Calculated properties

With r2SCAN, we obtain for SrBe2TiO5 (space group R3m, no. 160) a total magnetic moment per atom of 0.00 μ_B/atom.
With r2SCAN, we obtain for YMnGa (space group P4/nmm) a maximum local moment m_max of 3.85 μ_B, a magnetization of 0.00 T, an absolute value of the spin polarization at E_F of 0.0 % and an energy of the lowest non-ferromagnetic order relative to the ferromagnetic state of -210 meV per magnetic atom.
With r2SCAN, we obtain for MgReO4 (space group C2/m) a ΔE_f of -2.18 eV/atom.
With r2SCAN, we obtain for C15 CaPt2 (space group Fd-3m, no. 227) a mass density of 12.76 g/cm³, an atomisation energy per atom of 5.51 eV/atom and a density of states at the Fermi energy of 0.68 per eV per atom.
With r2SCAN, we obtain for Sc2RhAl3 (space group Cmcm, no. 63) a total magnetic moment per atom of 0.00 μ_B/atom.
With r2SCAN, we obtain for SrCa3B16O28 (space group Pm, no. 6) a total magnetic moment per atom of 0.00 μ_B/atom.
With r2SCAN, we obtain for defect chalcopyrite zinc aluminum telluride a ΔE_f of -0.58 eV/atom.
Calculations on vanadium dichloride (space group Fd-3m, no. 227) with r²SCAN+U+rVV10 yield a total magnetic moment per atom of 0.00 μ_B/atom.
Calculations on LaB2C2 (space group P4/mbm, no. 127) with r2SCAN yield a mass density of 5.27 g/cm³, an atomisation energy per atom of 6.83 eV/atom and a density of states at the Fermi energy of 0.178 per eV per atom.
Calculations on GdScAl2 (space group Fm-3m) with r2SCAN yield a total magnetic moment per atom of 0.00 μ_B/atom.
With r2SCAN, we obtain for TlNbTe2 (space group P-3m1, no. 164) a total magnetic moment per atom of 0.00 μ_B/atom.
With PBE0, we obtain for SrCrO2 (space group P4/mmm, no. 123) a calculated minimum direct band gap of 3.27 eV and a mass density of 5.24 g/cm³.
Calculations on iron oxyfluoride (space group P21/c, no. 14) with r²SCAN+U yield a total magnetic moment per atom of 0.00 μ_B/atom.
With r²SCAN+rVV10, we obtain for Rb2HgNiCl6 (space group P-3m1, no. 164) a volume of 26.6 Å3/atom.
Calculations on AlB2-type manganese diboride with r2SCAN yield a total magnetic moment per atom of 0.00 μ_B/atom. Experimentally, it has a saturation moment per atom of 0.0833 μB (AlB2 type, bulk magnetic measurements).
With r2SCAN, we obtain for PrNi3O6 (space group C2, no. 5) a volume of 12.1 Å3/atom.
With r²SCAN+rVV10, we obtain for Cs2BaCl4 (space group I-42d) a calculated band gap E_g of 5.75 eV.
Calculations on Ta5Si4 (space group P6/mmm) with r2SCAN yield a volume of 15.5 Å3/atom.
Calculations on MgPd2Si2 (space group I4/mmm, no. 139) with r2SCAN yield a ΔE_f of -0.49 eV/atom.
With r2SCAN, we obtain for MnCuP (space group P4222, no. 93) a mass density of 5.69 g/cm³, an E_hull (compound itself excluded from the hull) of 12 meV atom⁻¹ and an atomisation energy per atom of 3.87 eV/atom.
With r2SCAN, we obtain for CaPt6B4 (space group P-3m1, no. 164) a calculated band gap E_g of 0.00 eV.
Calculations on LaB2N3 (space group P-62m, no. 189) with the RPA on formation and cohesion (on PBEsol's orbitals) yield a formation energy from exact exchange plus RPA correlation (EXX+RPA) of -1.32 eV/atom.
With PBE, we obtain for TbB2C2 (space group P4/mbm, no. 127) a ΔE_f of -0.45 eV/atom.
With HSE06, we obtain for Rb3CuS2 (space group R-3c, no. 167) a calculated band gap E_g of 3.12 eV.